Computed values

(0001) face of bare ruthenium, ordered monolayer of the thiol C18H38S (R-SH → RS* + ½ H2, R = octadecyl) / rev-vdW-DF2 (remark: not checked against measurements; a small difference, which magnifies errors) / reaction energy per additional molecule as coverage goes from 3.97 to 4.54 nm⁻² (negative if favourable) -3.7 eV / reaction energy per additional molecule as coverage goes from 4.54 to 5.29 nm⁻² (negative if favourable) -2.9 eV